crystal & symmetry & case & functional & remark & result \\
\hline
As$_4$Ca$_3$Pd$_2$ & No. 12 & neutral vacant Ca site (site 1 of 2), relative to the pure elements, supercell of 36 atoms & HSE06 & doubtful: it includes the strain energy of another functional's geometry & energy of formation 3.71 eV \\
BaGa$_4$Ir$_2$Pd(11$\bar{2}$0) surface & No. 166 & slab thickness = 6.4 Å & r²SCAN & - & mean NN distance 2.623 Å; slab thickness d between the centres of the outermost atoms 4.782 Å; minimum nearest-neighbour distance 2.472 Å \\